DFT results

InGaS2 (P-3m1), on the lattice of InGaSe2 | PET-OMat-S+D3(BJ) (machine-learned potential) (remark: without LO-TO splitting) | highest Γ-point phonon frequency: 288 cm^-1
rhombohedral ordered CdS0.6Te0.4 (R3m) | PET-OMat-S (machine-learned potential) (remark: without LO-TO splitting) | highest Γ-point phonon frequency: 272 cm^-1
TaWCo (P3m1) | EAM (force field) (remark: without LO-TO splitting) | highest Γ-point phonon frequency: 230 cm^-1
ZnAl2O4, sheet | PBE (remark: without LO-TO splitting) | highest Γ-point phonon frequency: 933 cm^-1
Ni3Sn3Si (Cm) | PET-OMat-S (machine-learned potential) (remark: without LO-TO splitting) | highest Γ-point phonon frequency: 276 cm^-1
monoclinic CoPd2Au2Cu (Pm) | EAM (force field) (remark: without LO-TO splitting) | highest Γ-point phonon frequency: 219 cm^-1
tetragonal CaSc2ZrO6 (I-42m) | SevenNet-l3i5 (machine-learned potential) (remark: without LO-TO splitting) | highest Γ-point phonon frequency: 748 cm^-1
LiH2OCl (Cmcm), -0.75% biaxial strain in the (100) plane | PBE (remark: without LO-TO splitting) | highest Γ-point phonon frequency: 3374 cm^-1